Computed values

According to r2SCAN+rVV10, UI2Br2 (No. 15) has an other spins edge below the valence band top of 0.42 eV and an other spins edge above the conduction band bottom of 1.02 eV.
According to r2SCAN+U, NaLiNiPO4F (No. 14) has an other spins edge below the valence band top of 0.29 eV and an other spins edge above the conduction band bottom of 0.87 eV.
At the r2SCAN+U level, NpTlRbBr6 (No. 163) shows an other spins edge below the valence band top of 0.03 eV and an other spins edge above the conduction band bottom of 0.83 eV.
At the r2SCAN level, CrNa3H6 (No. 148) shows an other spins edge below the valence band top of 0.65 eV and an other spins edge above the conduction band bottom of 0.16 eV.